Computed values

PET-OMAD-S (machine-learned potential) predicts that Ta2Co (I4/mcm) (-3% uniaxial strain along [110]) has an energy relative to the unstrained cell of 6.178 meV/atom and a uniaxial stress, positive in tension of -4.398 GPa.
SCAN predicts that W3TaB4 (Amm2) has a density of states within about 0.2 eV of the Fermi level of 0.322 states/eV per atom.
PET-OMat-S (machine-learned potential) predicts that AuCu6In (P-6m2) has a formation energy of -0.01 eV per atom.
HISS gives LaFe4Al8 (I4/mmm) (under an applied pressure of 5 GPa) a density of states within about 0.4 eV of the Fermi level of 0.257 states/eV per atom, a spin polarisation near the Fermi level of -17.76 % and a largest spin moment on one atom of 2.761 μB.